Calculated properties

We ran r²SCAN on Au2C2NbTi3 (space group P3m1, No. 156) and found that its average Bader charge of Ti is 1.60 e, its average Bader charge of Nb is 1.39 e, its average Bader charge of Au is -1.09 e and its average Bader charge of C is -2.00 e.

We ran r2SCAN+U on Sr2VO4 (space group Pna21) and found that its average Bader charge of Sr is 1.61 e, its average Bader charge of V is 2.06 e and its average Bader charge of O is -1.32 e.